{"compound": "Be₂ZnCdSe₄", "space_group": "Pm, no. 6", "method": "r2SCAN", "theoretical band gap [eV]": 2.3}
{"compound": "CsIrTe₂", "space_group": "R-3m, no. 166", "system": "[0001] axis strained by +2.25%, remaining dimensions unchanged", "method": "AM05", "theoretical band gap [eV]": 0.8}
{"compound": "Cd4SeTe3", "space_group": "Pm", "system": "-1% biaxial strain in the (001) plane", "method": "TPSSh", "theoretical band gap [eV]": 1.2}
{"compound": "CsCl-type YZn", "method": "LDA", "theoretical band gap [eV]": 0.0, "experiment": "band gap 0 eV (a metal, no gap)"}
{"compound": "Ge₂SeTe", "space_group": "Pmm2, no. 25", "method": "HSE06", "remark": "doubtful", "theoretical band gap [eV]": 0.4}
{"compound": "ZrOSe", "space_group": "P4/nmm, no. 129", "method": "r2SCAN", "theoretical band gap [eV]": 1.0}
{"compound": "TiSiO4", "space_group": "Cmmm", "method": "HSE06", "theoretical band gap [eV]": 2.7}
{"compound": "ZrRuIr6", "space_group": "P4/mmm", "method": "HSE06", "theoretical band gap [eV]": 0.0}
{"compound": "MgGa₂O₄", "space_group": "Cmcm, no. 63", "method": "r²SCAN0", "theoretical band gap [eV]": 6.2}
{"compound": "InAl₅AsSb₅", "space_group": "P3m1, no. 156", "system": "at 6 GPa", "method": "PBEsol", "theoretical band gap [eV]": 0.8}
{"compound": "SbSeCl", "space_group": "C2/m", "method": "HSE06+D3(BJ)", "theoretical band gap [eV]": 1.1}
{"compound": "MgCd₄Se₅", "space_group": "R3m, no. 160", "system": "-1.2% (0001) biaxial strain", "method": "LDA", "theoretical band gap [eV]": 0.6}
{"compound": "MgCd₅Te₆", "space_group": "C222, no. 21", "system": "strained +3% in shear between [010] and [001]", "method": "HSE06", "theoretical band gap [eV]": 1.7}
{"compound": "Al4N2PAs", "space_group": "P3m1", "system": "on the lattice of Ga4N2PAs", "method": "PBEsol", "theoretical band gap [eV]": 0.0}
{"compound": "CoP", "space_group": "I41md", "method": "HSE06", "theoretical band gap [eV]": 0.0}
{"compound": "In₂O", "space_group": "P6₃mc, no. 186", "method": "WC", "theoretical band gap [eV]": 0.0}
{"compound": "Cs₄H₄S₂TeSe", "space_group": "Cm, no. 8", "method": "PBEsol", "theoretical band gap [eV]": 2.7}
{"compound": "TiPdNiAl", "space_group": "F-43m, no. 216", "method": "M06-SX", "theoretical band gap [eV]": 0.0}
{"compound": "AlP", "space_group": "Cmc2₁, no. 36", "method": "LDA", "theoretical band gap [eV]": 1.8, "experiment": "AlP (phase not stated): band gap 2.45 eV (approximate)"}
{"compound": "TlMgInCl6", "space_group": "P312", "method": "HSE06", "theoretical band gap [eV]": 4.6}
{"compound": "HfW₂C₃", "space_group": "P-3m1, no. 164", "system": "lattice fixed to that of HfNb₂C₃", "method": "HSE06", "theoretical band gap [eV]": 0.0}
{"compound": "CaPdAu", "space_group": "Imma, no. 74", "method": "HSE12s", "theoretical band gap [eV]": 0.0}
{"compound": "EuPdGe₃", "space_group": "I4mm, no. 107", "system": "lattice fixed to that of EuNiGe₃", "method": "r2SCAN", "theoretical band gap [eV]": 0.0}
{"compound": "Ba₂As", "space_group": "I4/mmm, no. 139", "method": "r2SCAN", "theoretical band gap [eV]": 0.0}
{"compound": "K₂LiYI₆", "space_group": "R3, no. 146", "method": "WC", "theoretical band gap [eV]": 3.2}
{"compound": "La₂IrGaSb", "space_group": "P4/mmm, no. 123", "method": "HISS", "theoretical band gap [eV]": 0.0}
{"compound": "HgLaScCd", "space_group": "F-43m, no. 216", "method": "HSE03", "theoretical band gap [eV]": 0.0}
{"compound": "Ti₄PN₂S", "space_group": "P-6m2, no. 187", "method": "BEEF-vdW", "theoretical band gap [eV]": 0.0}
{"compound": "α-NSe", "method": "mBJ", "theoretical band gap [eV]": 2.3}
{"compound": "KZnSb", "space_group": "F-43m, no. 216", "method": "HSE06", "theoretical band gap [eV]": 0.0}
{"compound": "Cs₂Te", "space_group": "Fm-3m, no. 225", "method": "HSE06", "theoretical band gap [eV]": 2.6, "experiment": "Cs2Te (Pnma): band gap 3.3 eV"}
{"compound": "Cu₃AsTe₂Se₂", "space_group": "C2, no. 5", "system": "[001] axis strained by +3%, remaining dimensions unchanged", "method": "HSEsol+SOC", "theoretical band gap [eV]": 0.0}